Computed values

DFT (PBEsol) run on Ga2AlN3 [P3m1] finished: mean electron mass = 0.20 electron masses
DFT (PBE) run on β-Sn3N4 [P63/m], -3% biaxial strain in the (0001) plane, other dimensions held finished: calculated band gap = 0.27 eV [lab value: unstrained Sn3N4 (γ, spinel, Fd-3m): band gap = 1.55 eV]
rSCAN run on Hf2Cr3N5 [I4/mmm] (remark: not the ground state) finished: density of states within about 0.2 eV of the Fermi level = 0.225 states/eV per atom, spin polarisation near the Fermi level = 1.45 %, largest spin moment on one atom = 2.845 μB
DFT (PBEsol) run on Ge3Sn2Te5 [C2/m] finished: volume = 27.9 Å³ per atom
DFT (PBEsol) run on Li2BiSbO6 [R3], -1.6% biaxial strain in the (0001) plane finished: mean electron mass = 0.46 electron masses
r2SCAN meta-GGA run on Pd₂AuAg [Fm3̄m] finished: volume = 16.3 Å³ per atom
DFT (PBE) run on VCrCl6, sheet, +1% uniaxial strain in its plane, at right angles to a shortest lattice vector, other dimensions held (remark: doubtful: the cells may differ in a second way, such as a distortion that only some of them made, so their differences needn't come from the stated change) finished: energy relative to the unstrained cell = -3.905 meV/atom, uniaxial stress, positive in tension = 0.149 N/m
rev-vdW-DF2 run on ordered Mg₀.₅Cd₀.₅Se [P4mm] finished: density = 4.223 g/cm³, mean distance to the nearest neighbour = 2.664 Å, lattice constant a = 5.239 Å, lattice constant c = 4.222 Å, mean distance from the Mg site to its 4 nearest neighbours = 2.647 Å
PW91 run on Ba₂PbHfO₆ [Fm3̄m], in the Ba₂PbTiO₆ lattice (remark: doubtful) finished: mean electron mass = 0.38 electron masses
DFT (PBE) run on ordered Ge₂.₅Si₀.₅N₄ [I4̄], -1.5% (001) biaxial strain finished: strain normal to the (001) plane = 1.611 %
MACE-MPA-0+D3(BJ) (machine-learned potential) run on ordered In₀.₅Ga₀.₅P [Pmn2₁], [100] axis strained uniaxially by -1% finished: energy relative to the unstrained cell = 0.682 meV/atom, uniaxial stress, positive in tension = -0.956 GPa
PBE+D3(BJ) run on HfSSe [P3m1], P3m1 order with 50% unlike pairs finished: energy relative to the P3m1 order with 25% unlike pairs = -2.604 meV/atom